Computed values

HSE06-D3(BJ)//r²SCAN+rVV10 gives the reaction Si2H6(g) → Si2H5* + H* (dissociative adsorption) at facing atoms of two dimer rows (bare Si and bare Si) on 2×1 reconstruction of the clean Si(001) surface (2.36 nm² cell) (remark: r2SCAN+rVV10 missed its lab check on barriers; a state with two lone dangling bonds may have a lower, spin-polarized form; the saddle may be that of another motion) an energy barrier measured from the adsorbed state of -0.03 eV, a ΔETS with reactants at infinite separation as reference of -0.86 eV, an activation energy for the back reaction of 1.59 eV and an Ea,overall (largest energy increase from any state to a later one) of 0.00 eV.

RPBE on r²SCAN geometries gives Fe_Al at the (112) APB in NiAl (nickel monoaluminide) (space group Pm-3m) (with a shift of 1/2[11-1]) (remark: not checked against measurements) a segregation energy at the site closest to the fault plane (negative = bound) of -0.326 eV.

LAK ΔSCF on r²SCAN geometries gives an O atom (neighbours Ga at 1.84 Å (which has 5 O), Ga at 1.86 Å (4 O), Ga at 2.06 Å (5 O); 2.51 Å from the defect) at interstitial H (charge -1; as H on metal; nearest metals Ga at 1.6 Å, Ga at 2.6 Å, Ga at 3.1 Å, Ga at 3.2 Å and Ga at 3.3 Å) in a-InGaO (In:Ga = 1:5) (remark: not checked against measurements; a learned potential made the glass; usually not the lowest form at this charge; without the cell's charged background, about 0.2 eV higher per unit of positive charge) a ΔEB(O 1s) with respect to the pristine-film O average of -0.15 eV.

scalar-relativistic ωB97M-V predicts that a two-atom system of uncharged N and Os in free space (lowest electronic state found, head-on collision, by centre-of-mass energy) (remark: not checked against measurements) has a distance of closest approach at 300 eV of 0.663 Å, a distance of closest approach at 1000 eV of 0.4638 Å and a distance of closest approach at 3000 eV of 0.3129 Å.

r²SCAN+rVV10 predicts that a slab model of the monoclinic ZrO2 (010) surface (P21/c, free-standing, 6 cation layers) (with 3 H2O taken up on each face per 27 Å² cell) (remark: not checked against measurements) has a percent change in the distance between cation planes 1 and 2 with respect to the bulk (counting inward from each surface and averaging the two) of 0.3 %, a percent change in the distance between cation planes 2 and 3 with respect to the bulk (counting inward from each surface and averaging the two) of 0.1 % and a percent change in the distance between cation planes 3 and 4 with respect to the bulk (counting inward from each surface and averaging the two) of 0.0 %.

rev-vdW-DF2 predicts that the reaction MoF6(g) + 7 SiH3Cl(g) → MoSi2(s) + 3/2 SiF4(g) + 7/2 SiCl2(g) + 21/2 H2(g) (remark: this method missed its lab check, putting depositions too far uphill) has a ZPE-uncorrected reaction energy (electronic energies only) of -3.51 eV, a Gibbs free energy of reaction at 200 °C and 1 bar partial pressure of each gas of -8.02 eV, a Gibbs free energy of reaction at 300 °C and 1 bar partial pressure of each gas of -8.86 eV and a Gibbs free energy of reaction at 400 °C and 1 bar partial pressure of each gas of -9.71 eV.

LAK on r²SCAN geometries gives an O atom (bonded to 2 In and 1 Ga; 3.09 Å from the defect) at an O vacancy holding one H (charge -1; as H on metal; the missing O was bonded to 1 In, 1 Ga and 1 Zn; nearest metals In at 1.6 Å, Ga at 1.7 Å, Zn at 2.5 Å, Zn at 2.7 Å and Ga at 3.7 Å) in a-InGaZnO4 (remark: such values missed their lab check; a learned potential made the glass; metals trap two of the electrons, and in HSE06 such forms are almost never as stable as charge +1) an oxygen-17 quadrupolar coupling C_Q of 4.52 MHz.

one-shot HSE06 on r²SCAN+rVV10 orbitals and geometries gives a slab model of the monoclinic HfO2 (-111) surface (P21/c, free-standing, 5 cation layers) (with 1 × (O added as a peroxide) on each face per 44 Å² cell) (remark: not checked against measurements) a specific surface energy (mean of both faces, relative to the crystal and free O2 at 0 K) of 1.28 J m⁻², an energy with respect to the bulk monoclinic (P21/c) phase and isolated O2 at 0 K of 348.6 meV per cation, an E_ads per O bound as peroxide (vs. bare film + O2, negative if favorable) of 0.414 eV and a change in ionization potential relative to the bare film (from the bulk VBM, averaged over both surfaces) of 0.18 eV.

RPBE//r²SCAN+rVV10 gives the removal of one surface atom as NH3(g) on β-Si3N4(0001) with 6.0 NH2 and 6.0 NH per nm², after adsorbing 4.0 HCl per nm² (1.50 nm² cell) (remark: not checked against measurements; an upper bound) a minimum removal energy over the sites sampled, any ligands coming from the surface of 0.06 eV.

LAK on r²SCAN geometries predicts that an O atom (bonded to 1 Ga and 2 Zn at 1.87 to 1.91 Å) in amorphous In-Ga-Zn-O (In:Ga:Zn = 1:3:2) (defect-free, quenched sample 5) (remark: such values missed their lab check; a learned potential made the glass) has an oxygen-17 quadrupolar coupling C_Q of 4.48 MHz.

detailed balance with unit sticking on rev-vdW-DF2 gives cyclo[CH2CH2CH2CH2CH2CH2CHCH] adsorbed on the Al-terminated (001) surface of θ-CuAl2 (remark: this method missed its lab check on binding energies) a log10(kd/s⁻¹) for desorption at 200 °C of 5.7, a log10(kd/s⁻¹) for desorption at 300 °C of 7.9 and a log10(kd/s⁻¹) for desorption at 400 °C of 9.3.

r²SCAN+rVV10//rev-vdW-DF2 predicts that the reaction 3 Rh(acac)3(g) + 8 SiH3Cl(g) → Rh3Si4(s) + 9 CH3CCH(g) + 4 SiCl2(g) + 63/8 CH2CO(g) + 9/4 CO2(g) + 12 H2(g) + 45/8 H2O(g) (acac: acetylacetonate) (remark: this method missed its lab check, putting depositions too far uphill) has a ZPE-uncorrected reaction energy (electronic energies only) of 31.65 eV, a Gibbs free energy of reaction at 200 °C and 1 bar partial pressure of each gas of 6.92 eV, a Gibbs free energy of reaction at 300 °C and 1 bar partial pressure of each gas of 2.33 eV and a Gibbs free energy of reaction at 400 °C and 1 bar partial pressure of each gas of -2.24 eV.